Calculated properties

β1-V2H by PBE → density of states within about 0.2 eV of the Fermi level 0.739 states/eV per atom, mean Fermi velocity 3.346 10⁵ m/s
Ta2VOs (Fm-3m) by PBE → volume 16 Å³ per atom
Pb2ZrNbO6 (P4/mmm) by SevenNet-0 (machine-learned potential) → volume 14 Å³ per atom
ZnCdSi2O6 (Cm), (010) biaxial strain, ε = -1.5% by PBEsol → volume 9 Å³ per atom
HgMn3Te4 (P-3m1), spins alternating (10-10) planes by PBE → calculated band gap 0.0 eV
CrCuTe2 (P4/mmm) by PBE (remark: doubtful: it includes the strain energy of another functional's geometry) → formation energy 0.1 eV per atom
ordered GeS0.25Se0.75 (Pmmm) by PET-OMAD-S (machine-learned potential) (remark: without LO-TO splitting) → highest zone-center phonon frequency 181 cm⁻¹
Ba2AgAuSb2 (P-6m2) by MACE-MPA-0 (machine-learned potential) → formation energy -0.9 eV per atom